Relaxed structures from a DFT study of an Al vacancy near the interface of Si3N4 on the polar faces of Al0.25Ga0.75N

They can include metastable forms and reference structures, such as a clean host or a free molecule. Learned potentials proposed many of the starting structures, and made any amorphous part.

A periodic cell (Al19Ga55H21N146Si50, charge +1), relaxed in r2SCAN:
291
Lattice="11.4786 0 0 -0.4415 11.4701 0 -0.3003 -0.2072 23.7841" pbc="T T T"
H 7.245 10.348 0.018
N 10.191 1.234 0.496
N 0.045 6.664 0.547
N 9.193 4.436 0.708
N 6.999 2.013 0.826
N 6.095 5.046 0.791
N 10.561 9.714 0.811
N 4.305 11.105 0.782
N 3.825 2.744 0.854
N 0.735 3.562 0.867
N 8.303 7.378 0.933
N 5.239 8.055 0.913
N 2.122 8.928 0.851
N 1.624 0.464 0.986
N 7.46 10.443 1.001
N 3.086 5.823 1.05
Ga 8.754 2.533 1.263
Ga 10.141 7.889 1.321
Al 9.241 10.997 1.298
Ga 6.537 0.301 1.429
Ga 3.361 0.919 1.444
Al 0.389 1.724 1.384
Ga 5.681 3.213 1.415
Ga 10.96 4.938 1.439
Ga 1.77 7.085 1.403
Al 0.834 10.225 1.41
Ga 2.553 4.101 1.494
Ga 7.846 5.577 1.475
Al 4.771 6.285 1.47
Ga 6.987 8.65 1.53
Ga 3.906 9.354 1.49
N 9.218 10.971 3.218
N 0.342 1.821 3.317
N 8.803 2.567 3.301
N 10.1 7.893 3.276
N 0.863 10.12 3.322
N 6.533 0.233 3.379
N 3.492 0.982 3.394
N 5.648 3.341 3.38
N 10.984 4.962 3.38
N 7.86 5.543 3.415
N 4.841 6.339 3.395
N 1.727 7.159 3.41
N 6.952 8.626 3.444
N 3.911 9.347 3.418
N 2.529 4.068 3.464
Ga 1.678 0.492 3.911
Ga 6.999 2.041 3.934
Al 3.035 5.853 3.895
Ga 10.544 9.695 3.907
Ga 10.085 1.254 3.953
Ga 3.885 2.778 4.005
Ga 0.736 3.598 4.022
Ga 9.278 4.32 4.006
Al 6.108 5.066 3.989
Ga 8.344 7.365 3.957
Al 5.224 8.096 4.009
Al 2.148 8.909 3.981
Ga 7.454 10.449 3.958
Ga 4.348 11.172 4.031
Ga -0.043 6.738 4.153
N 2.98 5.859 5.834
N 1.68 0.513 5.89
N 10.074 1.175 5.901
N 6.989 1.975 5.911
N 6.172 5.035 5.875
N 8.396 7.345 5.893
N 5.205 8.129 5.89
N 2.194 8.918 5.883
N 10.549 9.681 5.856
N 7.413 10.443 5.913
N 3.835 2.795 5.95
N 9.49 4.227 6.045
N 4.369 11.159 5.985
N 0.517 3.618 6.072
Al 1.796 7.18 6.445
Ga 10.239 7.836 6.397
Al 6.549 0.213 6.531
Ga 5.654 3.264 6.543
Ga 7.961 5.563 6.515
Ga 4.803 6.317 6.507
Ga 7.005 8.626 6.493
Al 3.924 9.392 6.521
Ga 0.83 10.181 6.533
Ga 9.197 10.871 6.545
Ga 3.442 0.984 6.571
Ga 0.318 1.697 6.597
Ga 8.776 2.428 6.552
Ga 2.502 4.105 6.551
N 10.939 4.591 6.589
N 10.948 4.641 8.151
N 1.71 7.061 8.308
N 6.529 0.182 8.433
N 7.832 5.518 8.425
N 10.13 7.851 8.366
N 6.952 8.59 8.43
N 3.921 9.303 8.404
N 3.414 0.981 8.529
N 0.399 1.63 8.544
N 8.738 2.425 8.475
N 5.62 3.259 8.493
N 2.589 3.985 8.482
N 4.821 6.288 8.459
N 0.848 10.163 8.5
N 9.207 10.857 8.492
Ga -0.052 6.532 8.904
Ga 9.17 4.237 8.977
Al 6.103 5.006 9.044
Ga 8.337 7.333 8.973
Al 5.225 8.064 9.017
Ga 10.073 1.166 9.137
Ga 6.954 1.957 9.106
Al 3.89 2.732 9.107
Ga 0.837 3.436 9.091
Ga 3.017 5.793 9.077
Ga 2.147 8.834 9.091
Ga 7.42 10.373 9.085
Ga 4.303 11.11 9.07
Al 1.719 0.409 9.179
Ga 10.567 9.638 9.157
N -0.017 6.574 10.845
N 9.213 4.276 10.895
N 6.132 4.975 10.932
N 8.354 7.355 10.88
N 5.211 8.059 10.898
N 3.897 2.74 11
N 2.966 5.817 11.013
N 7.424 10.382 11.042
N 4.257 11.021 11.005
N 1.683 0.418 11.092
N 10.066 1.25 11.065
N 7.031 1.954 11.066
N 0.81 3.465 11.081
N 2.174 8.77 11.05
N 10.561 9.707 11.175
Ga 10.969 4.829 11.51
Ga 7.872 5.594 11.55
Ga 4.787 6.249 11.55
Ga 6.986 8.562 11.544
Ga 6.459 0.138 11.599
Al 0.351 1.675 11.646
Al 8.786 2.546 11.566
Ga 5.665 3.207 11.637
Al 1.66 7.036 11.639
Ga 10.106 7.853 11.563
Al 3.924 9.235 11.593
Ga 3.468 0.94 11.72
Ga 2.601 4.034 11.771
Ga 9.128 10.977 11.762
Ga 0.939 10.08 11.863
H 0.253 1.526 13.226
H 3.685 1.098 13.289
N 6.09 0.002 13.428
N 8.949 2.933 13.365
N 10.8 5.182 13.426
N 5.004 6.095 13.443
N 6.978 8.259 13.428
N 8.081 5.752 13.463
N 1.386 7.137 13.511
N 9.993 7.792 13.459
N 4.053 8.678 13.536
N 2.944 4.264 13.645
N 5.572 3.131 13.725
N 9.026 -0.021 13.796
N 1.563 9.814 13.801
H 6.544 3.389 13.938
H -0.012 4.518 13.856
Si 9.151 4.551 13.918
H 4.255 9.613 13.929
Si 8.395 7.399 13.987
Si 5.487 7.606 14.033
Si -0.214 6.826 14.1
Si 4.548 4.646 14.208
H 0.445 2.649 14.296
Si 2.378 8.327 14.299
H 9.324 10.959 14.358
Si 5.617 1.34 14.459
Si 6.961 11.176 14.484
Si 8.848 1.713 14.555
N 0.549 3.391 15.002
N 7.272 1.381 15.14
Si 2.171 3.897 15.119
Si 0.898 10.599 15.1
N 1.532 0.802 15.372
N 10.671 10.649 15.522
N 9.204 4.318 15.586
N 3.37 2.741 15.708
N 5.688 7.654 15.743
N 8.465 7.85 15.694
N 4.664 0.47 15.774
N 10.099 1.835 15.759
N 6.592 10.174 15.789
N 4.704 4.838 15.938
N -0.385 6.787 15.853
Si 10.615 3.458 16.027
N 2.806 8.042 15.988
Si -0.096 0.808 16.131
Si 3.024 1.181 16.147
H 9.028 5.109 16.191
N 1.949 5.255 16.24
Si 7.037 8.584 16.291
Si 9.804 7.582 16.739
Si 4.369 7.928 16.737
N 1.282 10.015 16.739
Si 4.538 3.35 16.842
Si 5.27 10.864 16.78
H 6.43 2.077 16.935
Si 0.499 5.753 17
Si 3.44 5.399 17.051
Si -0.369 10.198 17.144
Si 2.507 9.164 17.447
N 4.241 9.574 17.377
N 11.069 4.213 17.467
N 5.7 2.378 17.588
H 6.809 6.046 17.7
N 2.594 1.36 17.796
N 10.292 8.917 17.784
N -0.145 0.316 17.856
N 9.397 6.436 17.937
N 4.051 6.708 17.948
N 6.849 0.125 18.033
N 7.085 8.769 18.006
N 3.492 4.012 18.056
H 2.032 0.625 18.2
N 0.607 6.754 18.435
H 8.752 2.144 18.5
Si 7.929 5.996 18.654
Si 7.372 10.364 18.733
Si 2.668 2.743 18.8
Si 10.065 3.892 18.913
Si 5.919 1.287 19.016
N 9.647 2.211 18.98
N 8.358 4.436 19.209
Si 10.568 6.519 19.22
N 2.107 8.86 19.189
Si 10.364 0.689 19.275
N 8.979 10.677 19.36
Si 10.11 9.301 19.489
Si 6.501 8.132 19.574
Si 4.272 6.288 19.676
N 4.978 -0.046 19.82
N 1.295 3.039 19.835
Si 1.605 7.279 19.791
N 10.932 4.988 19.937
N 3.804 2.323 19.997
N 5.425 4.917 20.032
N 2.563 5.871 20.133
N 7.501 6.871 20.106
N 4.892 7.934 20.126
N 6.399 2.489 20.244
N 9.903 7.777 20.169
N 6.64 9.762 20.175
Si 7.113 4.056 20.308
N 2.139 0.335 20.381
N -0.029 9.901 20.443
Si 1.717 10.078 20.435
Si 1.126 4.667 20.477
Si 4.894 3.386 20.625
Si 3.772 0.76 20.662
Si 4.783 9.749 20.661
Si 1.123 1.613 20.924
N 10.984 0.951 21.007
H -0.393 10.709 20.964
Si 8.698 7.387 21.324
N 0.708 7.387 21.418
H 0.164 8.249 21.371
N 3.139 9.893 21.535
Si 7.266 10.105 21.774
N 8.372 0.296 22.026
N 7.353 4.334 22.055
N 0.779 4.849 22.197
N 9.551 6.048 22.229
N 8.212 8.759 22.183
H 7.562 0.843 22.342
N 4.067 0.962 22.345
N 4.511 3.665 22.287
N 5.534 10.163 22.268
Si 9.807 1.279 22.375
N 1.658 2.315 22.418
N 10.108 3.058 22.395
H 5.477 6.158 22.415
Si -0.158 6.264 22.503
Si 8.964 4.427 22.705
Si 5.772 4.766 22.812
Si 4.051 10.846 22.812
Si 3.418 2.435 22.911
Si 0.365 3.375 22.917
H 1.893 8.685 23.613
H 10.21 9.481 23.57
H 7.942 7.299 23.702
H 4.966 7.897 23.675

A periodic cell (Al19Ga55H21N146Si50, charge +1), relaxed in r2SCAN:
291
Lattice="11.4786 0 0 -0.4415 11.4701 0 -0.3003 -0.2072 23.7841" pbc="T T T"
H 7.249 10.344 0.023
N 10.19 1.206 0.474
N 0.042 6.646 0.514
N 9.162 4.407 0.656
N 6.981 1.987 0.8
N 3.826 2.72 0.835
N 0.75 3.521 0.816
N 6.085 5.031 0.766
N 2.119 8.907 0.846
N 10.559 9.689 0.818
N 4.299 11.084 0.783
N 8.297 7.376 0.911
N 5.234 8.048 0.915
N 1.63 0.424 0.961
N 3.097 5.81 0.975
N 7.459 10.432 1.008
Ga 8.739 2.499 1.22
Al 0.395 1.688 1.341
Ga 10.948 4.885 1.311
Ga 10.134 7.864 1.306
Al 9.242 10.974 1.304
Ga 6.526 0.285 1.429
Ga 3.357 0.9 1.436
Ga 5.678 3.198 1.397
Ga 2.568 4.095 1.445
Ga 7.833 5.574 1.425
Ga 1.783 7.057 1.361
Al 0.833 10.196 1.417
Al 4.766 6.273 1.45
Ga 6.981 8.64 1.532
Ga 3.894 9.338 1.501
N 10.961 4.859 3.2
N 9.225 10.935 3.232
N 0.344 1.776 3.269
N 8.79 2.525 3.25
N 10.101 7.838 3.278
N 0.853 10.087 3.334
N 6.521 0.217 3.384
N 3.481 0.964 3.39
N 5.648 3.328 3.366
N 2.551 4.06 3.408
N 7.838 5.544 3.36
N 4.831 6.328 3.379
N 1.721 7.112 3.376
N 6.944 8.616 3.446
N 3.884 9.323 3.433
Ga 1.669 0.466 3.91
Ga 10.089 1.24 3.927
Ga 6.997 2.03 3.923
Ga 0.752 3.566 3.897
Ga 9.251 4.303 3.875
Al 3.042 5.831 3.904
Ga -0.051 6.568 3.925
Ga 10.542 9.638 3.923
Ga 3.882 2.766 3.988
Al 6.103 5.058 3.971
Ga 8.329 7.346 3.956
Al 5.212 8.083 4.011
Al 2.119 8.854 3.998
Ga 7.449 10.438 3.962
Ga 4.333 11.151 4.036
N 9.54 4.383 5.84
N 3.017 5.845 5.841
N 1.649 0.523 5.897
N 10.091 1.21 5.886
N 7.022 2.006 5.907
N 3.832 2.792 5.939
N 0.533 3.773 5.876
N 6.181 5.041 5.863
N -0.103 6.281 5.886
N 8.335 7.36 5.896
N 5.186 8.132 5.891
N 2.113 8.815 5.908
N 10.538 9.584 5.884
N 7.419 10.458 5.917
N 4.353 11.143 5.992
N 10.962 4.782 6.352
Al 6.554 0.231 6.528
Ga 8.826 2.522 6.519
Ga 5.656 3.277 6.532
Ga 2.498 4.11 6.536
Ga 7.965 5.567 6.503
Ga 4.806 6.318 6.514
Al 1.701 7.022 6.495
Ga 10.104 7.787 6.536
Ga 6.972 8.647 6.501
Al 3.873 9.357 6.522
Ga 0.81 10.159 6.549
Ga 9.212 10.883 6.542
Ga 3.43 0.984 6.566
Ga 0.321 1.803 6.573
N 6.547 0.23 8.428
N 8.806 2.549 8.448
N 7.903 5.525 8.428
N 1.683 7.048 8.375
N 6.953 8.617 8.443
N 3.908 9.316 8.408
N 3.414 1.007 8.522
N 0.404 1.757 8.527
N 5.621 3.289 8.484
N 2.548 4.015 8.485
N 4.845 6.303 8.47
N 10.134 7.843 8.468
N 0.839 10.202 8.515
N 9.223 10.899 8.49
Al 6.141 5.023 9.048
Ga 8.324 7.351 9.023
Al 5.224 8.087 9.028
Ga 10.089 1.228 9.12
Ga 6.994 2.021 9.086
Al 3.878 2.763 9.102
Ga 9.34 4.342 9.068
Ga 3.028 5.811 9.1
Ga -0.058 6.487 9.073
Ga 2.132 8.844 9.108
Ga 7.428 10.407 9.086
Ga 4.306 11.136 9.059
Al 1.71 0.471 9.169
Ga 0.774 3.578 9.206
Ga 10.568 9.667 9.194
N 6.143 5.001 10.937
N 8.347 7.379 10.924
N 5.213 8.085 10.91
N 3.902 2.77 10.996
N 9.207 4.314 10.983
N 2.973 5.838 11.037
N -0.014 6.631 10.983
N 7.431 10.411 11.041
N 4.263 11.049 10.995
N 1.68 0.452 11.085
N 10.068 1.291 11.055
N 7.047 1.985 11.051
N 2.178 8.798 11.069
N 0.822 3.484 11.194
N 10.559 9.745 11.202
Ga 6.464 0.17 11.586
Al 8.789 2.577 11.592
Ga 5.673 3.229 11.63
Ga 10.974 4.86 11.587
Ga 7.866 5.621 11.599
Ga 4.794 6.271 11.557
Ga 10.1 7.897 11.617
Ga 6.984 8.596 11.565
Al 3.929 9.266 11.602
Ga 3.471 0.968 11.707
Al 0.349 1.688 11.682
Al 1.679 7.067 11.69
Ga 2.615 4.056 11.805
Ga 9.129 11.019 11.766
Ga 0.946 10.112 11.871
H 3.682 1.115 13.278
H 0.207 1.453 13.25
N 6.098 0.019 13.416
N 8.945 2.946 13.395
N 6.982 8.285 13.448
N 10.792 5.204 13.49
N 8.075 5.773 13.509
N 5.016 6.11 13.451
N 9.994 7.821 13.503
N 4.059 8.695 13.55
N 1.397 7.152 13.554
N 5.582 3.142 13.722
N 2.96 4.283 13.666
N 9.027 -0.009 13.799
N 1.575 9.832 13.808
H 6.556 3.393 13.935
H -0.019 4.538 13.917
H 4.261 9.629 13.945
Si 9.143 4.566 13.956
Si 8.396 7.42 14.015
Si 5.491 7.621 14.044
Si -0.211 6.847 14.13
Si 4.564 4.66 14.218
H 0.449 2.642 14.306
Si 2.386 8.345 14.319
H 9.326 10.967 14.355
Si 5.621 1.348 14.458
Si 6.96 11.179 14.482
Si 8.846 1.718 14.573
N 0.555 3.386 15.007
N 7.269 1.381 15.15
Si 2.177 3.898 15.126
Si 0.897 10.605 15.106
N 1.53 0.806 15.375
N 10.672 10.648 15.53
N 9.196 4.312 15.621
N 3.377 2.739 15.707
N 8.465 7.86 15.718
N 4.665 0.467 15.767
N 10.101 1.833 15.772
N 5.689 7.656 15.754
N 6.589 10.176 15.786
N 4.716 4.838 15.947
N -0.38 6.798 15.876
Si 10.618 3.454 16.036
N 2.81 8.048 16.005
Si -0.094 0.806 16.138
Si 3.028 1.178 16.141
H 9.042 5.106 16.229
N 1.953 5.255 16.248
Si 7.035 8.59 16.299
Si 4.372 7.93 16.748
N 1.285 10.02 16.745
Si 4.545 3.346 16.842
Si 9.806 7.587 16.755
Si 5.271 10.865 16.779
H 6.435 2.071 16.934
Si 0.503 5.753 17.008
Si 3.447 5.395 17.055
Si -0.365 10.196 17.15
N 4.246 9.578 17.385
N 11.078 4.21 17.472
Si 2.511 9.168 17.452
N 5.702 2.368 17.585
H 6.81 6.044 17.691
N 2.602 1.349 17.79
N 10.3 8.917 17.797
N -0.141 0.314 17.862
N 9.398 6.434 17.943
N 6.855 0.12 18.034
N 4.056 6.704 17.952
N 7.081 8.768 18.011
N 3.496 4.004 18.055
H 2.042 0.612 18.193
N 0.607 6.748 18.444
H 8.747 2.139 18.499
Si 7.927 5.992 18.648
Si 7.372 10.359 18.739
Si 2.672 2.732 18.79
Si 10.062 3.886 18.908
Si 5.92 1.275 19.012
N 9.643 2.205 18.977
N 8.354 4.427 19.196
Si 10.567 6.513 19.226
N 2.11 8.851 19.189
Si 10.361 0.683 19.271
N 8.978 10.671 19.363
Si 10.111 9.297 19.499
Si 6.498 8.124 19.573
Si 4.273 6.279 19.675
N 4.981 -0.062 19.817
N 1.293 3.026 19.815
Si 1.608 7.269 19.789
N 10.929 4.979 19.934
N 3.802 2.305 19.988
N 5.422 4.904 20.021
N 2.565 5.859 20.126
N 7.496 6.861 20.102
N 4.891 7.924 20.129
N 6.396 2.477 20.234
N 9.899 7.772 20.173
N 6.639 9.752 20.178
Si 7.103 4.047 20.286
N 2.143 0.316 20.363
Si 1.718 10.062 20.435
Si 1.128 4.654 20.458
N -0.027 9.887 20.457
Si 4.89 3.372 20.612
Si 3.774 0.742 20.653
Si 4.781 9.735 20.661
Si 1.128 1.594 20.898
N 10.987 0.935 20.993
H -0.386 10.701 20.971
Si 8.692 7.374 21.32
N 0.709 7.372 21.408
H 0.17 8.238 21.368
N 3.137 9.876 21.536
Si 7.261 10.089 21.776
N 8.366 0.281 22.012
N 7.34 4.325 22.027
N 0.779 4.83 22.176
N 9.545 6.027 22.208
N 8.207 8.743 22.185
H 7.557 0.834 22.318
N 4.071 0.941 22.336
N 4.504 3.651 22.271
N 5.531 10.145 22.271
Si 9.805 1.258 22.356
N 1.668 2.291 22.387
N 10.105 3.036 22.367
H 5.466 6.149 22.397
Si -0.162 6.246 22.476
Si 8.95 4.405 22.665
Si 5.759 4.756 22.789
Si 4.048 10.827 22.811
Si 3.42 2.413 22.892
Si 0.372 3.347 22.875
H 1.894 8.686 23.608
H 10.214 9.464 23.577
H 7.936 7.336 23.683
H 4.958 7.902 23.677

A periodic cell (Al19Ga55H21N146Si50, charge +1), relaxed in r2SCAN:
291
Lattice="11.4786 0 0 -0.4415 11.4701 0 -0.3003 -0.2072 23.7841" pbc="T T T"
H 7.249 10.325 0.01
N 10.191 1.202 0.457
N 0.035 6.636 0.529
N 9.167 4.412 0.669
N 6.977 1.986 0.784
N 3.823 2.72 0.831
N 0.738 3.528 0.83
N 6.078 5.031 0.757
N 2.118 8.907 0.827
N 10.557 9.688 0.804
N 4.294 11.086 0.773
N 8.29 7.379 0.893
N 5.232 8.047 0.898
N 1.629 0.428 0.96
N 3.086 5.806 0.967
N 7.457 10.428 0.993
Ga 8.738 2.501 1.229
Al 0.381 1.693 1.349
Ga 10.123 7.866 1.319
Al 9.239 10.968 1.305
Ga 6.529 0.277 1.427
Ga 3.364 0.901 1.449
Ga 5.678 3.201 1.404
Ga 10.939 4.881 1.398
Ga 7.829 5.584 1.43
Ga 1.766 7.068 1.375
Al 0.827 10.183 1.415
Ga 2.558 4.081 1.459
Al 4.772 6.279 1.452
Ga 6.979 8.637 1.537
Ga 3.894 9.335 1.495
N 8.78 2.505 3.218
N 9.219 10.934 3.219
N 0.351 1.753 3.256
N 10.952 4.846 3.308
N 7.813 5.56 3.341
N 10.09 7.845 3.266
N 0.855 10.082 3.318
N 6.518 0.211 3.365
N 3.479 0.962 3.387
N 5.655 3.325 3.354
N 2.566 4.069 3.395
N 4.815 6.331 3.363
N 1.736 7.111 3.35
N 6.939 8.617 3.441
N 3.89 9.325 3.414
Ga 1.671 0.45 3.934
Ga 10.087 1.237 3.931
Ga 6.994 2.016 3.935
Ga 9.188 4.285 3.942
Al 3.035 5.836 3.935
Ga 10.537 9.643 3.928
Ga 3.892 2.764 3.997
Ga 0.777 3.532 3.981
Al 6.088 5.062 3.973
Ga -0.05 6.605 4.005
Ga 8.328 7.345 3.969
Al 5.21 8.084 4.013
Al 2.13 8.858 4.001
Ga 7.448 10.435 3.966
Ga 4.336 11.147 4.037
N 9.011 4.215 5.811
N 1.692 0.442 5.897
N 10.088 1.219 5.883
N 6.961 1.937 5.898
N 3.902 2.755 5.935
N 0.909 3.401 5.868
N 6.084 5.053 5.858
N 3 5.849 5.853
N 0.033 6.809 5.87
N 8.329 7.366 5.904
N 5.19 8.134 5.891
N 2.189 8.876 5.899
N 10.524 9.676 5.877
N 7.413 10.453 5.916
N 4.363 11.134 5.985
Al 6.539 0.204 6.534
Ga 8.757 2.489 6.511
Ga 5.678 3.265 6.534
Ga 2.555 4.07 6.542
Ga 7.883 5.566 6.497
Ga 4.77 6.329 6.525
Al 1.736 7.113 6.503
Ga 10.105 7.875 6.531
Ga 6.976 8.641 6.502
Al 3.902 9.375 6.529
Ga 0.828 10.129 6.549
Ga 9.198 10.919 6.542
Ga 3.447 0.968 6.564
Ga 0.368 1.728 6.571
N 6.538 0.211 8.438
N 7.829 5.556 8.431
N 1.746 7.101 8.391
N 6.949 8.623 8.448
N 3.931 9.332 8.42
N 3.426 1.001 8.53
N 0.422 1.685 8.538
N 8.759 2.49 8.453
N 5.64 3.283 8.494
N 2.628 4.005 8.496
N 4.831 6.317 8.484
N 10.106 7.915 8.474
N 0.851 10.185 8.526
N 9.213 10.915 8.494
N 11.016 4.784 8.665
Ga 9.206 4.305 8.988
Al 6.113 5.033 9.045
Ga -0.027 6.609 8.998
Ga 8.322 7.358 9.011
Al 5.228 8.091 9.031
Ga 10.092 1.233 9.111
Ga 6.986 1.993 9.087
Al 3.91 2.754 9.102
Ga 0.862 3.497 9.131
Ga 3.026 5.813 9.095
Ga 2.162 8.859 9.114
Ga 7.432 10.404 9.08
Ga 4.313 11.135 9.065
Al 1.724 0.446 9.171
Ga 10.561 9.691 9.182
N 9.184 4.309 10.947
N 6.133 5.001 10.945
N 8.347 7.383 10.924
N 5.216 8.085 10.921
N 3.914 2.761 11.011
N -0.007 6.665 10.952
N 7.438 10.409 11.044
N 4.269 11.048 11.009
N 1.699 0.451 11.104
N 10.078 1.294 11.059
N 7.044 1.974 11.064
N 2.974 5.837 11.052
N 2.189 8.807 11.086
N 0.839 3.48 11.165
N 10.562 9.757 11.209
Ga 10.973 4.87 11.472
Ga 6.473 0.161 11.582
Al 8.791 2.574 11.57
Ga 5.684 3.228 11.619
Ga 7.866 5.622 11.565
Ga 4.793 6.272 11.551
Ga 10.103 7.905 11.594
Ga 6.989 8.598 11.558
Al 3.934 9.268 11.604
Ga 3.488 0.964 11.71
Al 0.359 1.699 11.662
Al 1.677 7.073 11.67
Ga 9.137 11.024 11.749
Ga 2.616 4.05 11.773
Ga 0.945 10.114 11.857
H 0.232 1.496 13.246
H 3.767 1.136 13.296
N 6.103 -0.008 13.416
N 8.939 2.944 13.379
N 10.789 5.204 13.428
N 8.071 5.774 13.49
N 5.016 6.107 13.459
N 9.992 7.816 13.492
N 6.979 8.287 13.451
N 1.404 7.136 13.554
N 4.058 8.689 13.56
N 5.587 3.14 13.736
N 2.979 4.277 13.677
N 9.027 -0.006 13.801
H -0.02 4.533 13.832
N 1.568 9.818 13.817
H 6.566 3.378 13.942
Si 9.152 4.565 13.918
Si 8.395 7.422 14.003
Si 5.491 7.628 14.045
H 4.262 9.625 13.95
Si -0.217 6.833 14.107
Si 4.595 4.65 14.226
H 0.45 2.663 14.287
Si 2.385 8.341 14.315
H 9.329 10.97 14.349
Si 5.612 1.331 14.425
Si 6.966 11.175 14.479
Si 8.84 1.718 14.556
N 0.55 3.402 14.998
N 7.261 1.378 15.137
Si 2.158 3.925 15.137
Si 0.891 10.599 15.106
N 1.527 0.804 15.369
N 10.668 10.651 15.53
N 9.201 4.329 15.591
N 3.348 2.763 15.72
N 8.464 7.858 15.712
N 4.657 0.477 15.76
N 10.095 1.843 15.763
N 5.688 7.655 15.757
N 6.587 10.176 15.788
N -0.383 6.793 15.864
Si 10.611 3.466 16.02
N 4.726 4.838 15.956
N 2.808 8.048 16.01
Si -0.106 0.811 16.13
Si 3.025 1.178 16.126
H 9.039 5.126 16.192
N 1.954 5.271 16.254
Si 7.036 8.588 16.297
Si 9.806 7.586 16.746
N 1.281 10.026 16.749
Si 4.55 3.353 16.847
Si 4.373 7.933 16.752
Si 5.272 10.874 16.772
H 6.426 2.064 16.923
Si 0.493 5.76 17.006
Si 3.45 5.403 17.06
Si -0.371 10.202 17.15
N 4.237 9.586 17.376
N 11.073 4.213 17.464
Si 2.503 9.17 17.455
N 5.695 2.359 17.578
H 6.811 6.046 17.688
N 2.591 1.357 17.776
N 10.299 8.917 17.791
N -0.143 0.321 17.858
N 9.4 6.436 17.941
N 6.849 0.123 18.03
N 4.059 6.708 17.956
N 7.079 8.768 18.009
H 1.975 0.643 18.143
N 3.493 4.005 18.051
N 0.605 6.75 18.443
H 8.748 2.141 18.489
Si 7.928 5.993 18.645
Si 7.369 10.361 18.735
Si 2.668 2.732 18.792
Si 10.059 3.887 18.903
Si 5.912 1.274 19.015
N 9.64 2.208 18.972
N 8.354 4.43 19.194
Si 10.566 6.514 19.227
N 2.107 8.85 19.188
Si 10.357 0.687 19.272
N 8.976 10.673 19.353
Si 10.107 9.299 19.493
Si 6.501 8.128 19.574
Si 4.276 6.283 19.68
N 4.977 -0.065 19.81
N 1.299 3.029 19.823
Si 1.604 7.27 19.794
N 10.933 4.978 19.929
N 3.817 2.299 19.967
N 5.422 4.904 20.012
N 2.565 5.861 20.126
N 7.498 6.864 20.1
N 4.893 7.927 20.128
N 6.398 2.479 20.229
N 9.898 7.774 20.171
N 6.637 9.758 20.173
Si 7.11 4.047 20.292
N 2.138 0.323 20.354
N -0.03 9.89 20.448
Si 1.714 10.067 20.431
Si 1.127 4.656 20.468
Si 3.771 0.741 20.647
Si 4.891 3.373 20.608
Si 4.78 9.739 20.66
Si 1.12 1.595 20.905
N 10.982 0.937 20.991
H -0.392 10.703 20.965
Si 8.693 7.377 21.323
N 0.702 7.37 21.41
H 0.165 8.237 21.372
N 3.132 9.882 21.528
Si 7.258 10.099 21.772
N 8.359 0.291 21.998
N 7.341 4.325 22.03
N 0.777 4.832 22.182
N 9.545 6.03 22.207
N 8.207 8.753 22.171
H 7.549 0.844 22.302
N 4.066 0.946 22.326
N 4.495 3.652 22.262
N 5.526 10.152 22.262
Si 9.799 1.26 22.366
N 1.656 2.29 22.396
N 10.102 3.041 22.366
H 5.459 6.144 22.383
Si -0.166 6.245 22.498
Si 8.952 4.409 22.683
Si 5.757 4.755 22.79
Si 4.044 10.831 22.81
Si 3.416 2.414 22.895
Si 0.358 3.352 22.891
H 1.893 8.68 23.589
H 10.207 9.459 23.563
H 7.928 7.342 23.668
H 4.965 7.901 23.661
